First-principles data

AgPt₂Cu [No. 47]
functional: EAM (force field)
shear modulus (Hill average): 60.19 GPa
Young's modulus (Hill average): 164.8 GPa
Poisson's ratio (Hill average): 0.369
longitudinal speed of sound in a polycrystal: 4.202 km/s
transverse speed of sound in a polycrystal: 1.913 km/s
elastic Debye temperature: 265.3 K

CaZn₃O₄ [No. 215]
functional: rigid-ion Morse (force field)
shear modulus (Hill average): 19.75 GPa
Young's modulus (Hill average): 56.26 GPa
elastic constant C11: 139.6 GPa
elastic constant C12: 116.5 GPa
elastic constant C44: 28.22 GPa
Poisson's ratio (Hill average): 0.424

Ga₄SbAsBi₂ [No. 82]
functional: GGA-PBEsol
shear modulus (Hill average): 27.35 GPa
Young's modulus (Hill average): 69.30 GPa
highest zone-centre vibration of the computed cell: 233.4 cm⁻¹
energy of mixing from Ga2SbBi and Ga2AsBi in the I-42d structure: 4.410 meV/atom
Poisson's ratio (Hill average): 0.267
longitudinal speed of sound in a polycrystal: 3.628 km/s

MgYNi₂Bi₂ [No. 164]
functional: PET-OMat-S (machine-learned potential)
shear modulus (Hill average): 23.59 GPa
Young's modulus (Hill average): 64.07 GPa
elastic constant C11: 125.9 GPa
elastic constant C12: 73.22 GPa
elastic constant C13: 49.22 GPa
elastic constant C33: 96.58 GPa

CaAuN [No. 131]
functional: GGA-PBEsol
shear modulus (Hill average): 43.78 GPa
Young's modulus (Hill average): 114.4 GPa
elastic constant C11: 271.1 GPa
elastic constant C12: 85.23 GPa
elastic constant C13: 39.93 GPa
elastic constant C33: 112.7 GPa

Ti6PdCu [Pm-3]
functional: PET-OMAD-S (machine-learned potential)
shear modulus (Hill average): 54.76 GPa
Young's modulus (Hill average): 143.0 GPa
elastic constant C11: 199.2 GPa
elastic constant C12: 84.34 GPa
elastic constant C44: 53.04 GPa
Poisson's ratio (Hill average): 0.306

Ca₂EuZn₂Ga [No. 139]
functional: PET-OMat-S (machine-learned potential)
shear modulus (Hill average): 22.91 GPa
Young's modulus (Hill average): 56.05 GPa
highest zone-centre vibration of the computed cell: 179.7 cm⁻¹
energy of mixing from Ca3Zn2Ga and Eu3Zn2Ga in the P4/mmm structure: -2.045 meV/atom
Poisson's ratio (Hill average): 0.223
longitudinal speed of sound in a polycrystal: 3.698 km/s

AlLaSn [No. 194]
functional: HSE06
shear modulus (Hill average): 42.48 GPa
Young's modulus (Hill average): 104.8 GPa
elastic constant C11: 132.3 GPa
elastic constant C12: 54.07 GPa
elastic constant C13: 39.90 GPa
elastic constant C33: 81.29 GPa

Ti₂CuPd₅ [No. 139]
functional: EAM (force field)
shear modulus (Hill average): 36.15 GPa
Young's modulus (Hill average): 99.64 GPa
highest zone-centre vibration of the computed cell: 265.3 cm⁻¹
Poisson's ratio (Hill average): 0.378
longitudinal speed of sound in a polycrystal: 4.447 km/s
transverse speed of sound in a polycrystal: 1.968 km/s

InAl₅As₃Bi₃ [No. 156]
functional: SevenNet-l3i5 (machine-learned potential)
shear modulus (Hill average): 15.13 GPa
Young's modulus (Hill average): 40.62 GPa
elastic constant C11: 59.89 GPa
elastic constant C12: 30.23 GPa
elastic constant C13: 32.83 GPa
elastic constant C33: 80.04 GPa

Zr₂SSe₃ [No. 164]
functional: GFN1-xTB (tight binding)
remark: doubtful: it relaxed to a cell whose proportions differ from the given one's by over 8%
shear modulus (Hill average): 15.31 GPa
Young's modulus (Hill average): 40.74 GPa
elastic constant C11: 89.31 GPa
elastic constant C12: 27.06 GPa
elastic constant C13: 21.76 GPa

Sc₃Hf₂ZrRu₆ [No. 71]
functional: PET-OMat-S (machine-learned potential)
shear modulus (Hill average): 77.59 GPa
Young's modulus (Hill average): 201.8 GPa
highest zone-centre vibration of the computed cell: 276.4 cm⁻¹
energy of mixing from ScZrRu2 and ScHfRu2 in the Fm-3m structure: 0.027 meV/atom
Poisson's ratio (Hill average): 0.300
longitudinal speed of sound in a polycrystal: 5.268 km/s

LiAg2Al3Te6 [P31m]
functional: GGA-PBEsol
shear modulus (Hill average): 16.63 GPa
Young's modulus (Hill average): 44.92 GPa
highest zone-centre vibration of the computed cell: 339.4 cm⁻¹
energy of mixing from AgAlTe2 and LiAlTe2 in the P3m1 structure: -2.803 meV/atom
Poisson's ratio (Hill average): 0.351
longitudinal speed of sound in a polycrystal: 3.576 km/s

SrMg2Pd [R3m]
functional: SevenNet-l3i5 (machine-learned potential)
shear modulus (Hill average): 14.62 GPa
Young's modulus (Hill average): 38.28 GPa
elastic constant C11: 59.64 GPa
elastic constant C12: 27.85 GPa
elastic constant C13: 20.81 GPa
elastic constant C33: 46.63 GPa

Sc₂ZrN₂ [No. 166]
functional: PET-MAD-S 1.6 (machine-learned potential)
shear modulus (Hill average): 68.87 GPa
Young's modulus (Hill average): 173.6 GPa
elastic constant C11: 283.1 GPa
elastic constant C12: 67.59 GPa
elastic constant C13: 41.72 GPa
elastic constant C33: 228.2 GPa

L12 AgCu₃
functional: PET-OMAD-S (machine-learned potential)
shear modulus (Hill average): 47.60 GPa
Young's modulus (Hill average): 128.8 GPa
elastic constant C11: 179.0 GPa
elastic constant C12: 130.1 GPa
elastic constant C44: 74.25 GPa
Poisson's ratio (Hill average): 0.353